Formula & System & Method & Remark & Result \\
\hline
low-density amorphous InGaZnO4 (5.53 g/cm³) & Ga atom (bonded to 4 O at 1.83 to 1.85 Å), non-defective cell, melt-quench realization 4 & LAK on r2SCAN geometries & such values missed their lab check; a learned potential made the glass & ⁷¹Ga C_Q 8.7 MHz \\
glassy Ga2O3 & Ga atom (neighbours O at 1.83, 1.86 and 1.87 Å; H at 1.55 Å; nearest metal Ga at 3.04 Å; 1.55 Å from the defect) at an O vacancy holding one H (charge -1; as H on metal; the missing O was bonded to 3 Ga; nearest metals Ga at 1.3 Å, Ga at 1.6 Å, Ga at 2.6 Å, Ga at 3.5 Å and Ga at 3.5 Å) & HSE06 on r2SCAN geometries & such values missed their lab check; a learned potential made the glass; metals trap two of the electrons, and in HSE06 such forms are almost never as stable as charge +1 & ⁷¹Ga C_Q 15.4 MHz; electric field gradient asymmetry parameter 0.86 \\
a-InGaZnO (In:Ga:Zn = 1:3:2) & Ga atom (bonded to 4 O; 2.31 Å from the defect) at an O vacancy holding one H (charge +1; as H on metal; the missing O was bonded to 1 In and 3 Ga; nearest metals Ga at 1.6 Å, Ga at 2.3 Å, In at 2.4 Å, Ga at 2.5 Å and Ga at 3.1 Å) & HSE06 on r2SCAN geometries & such values missed their lab check; a learned potential made the glass & ⁷¹Ga C_Q 38.3 MHz \\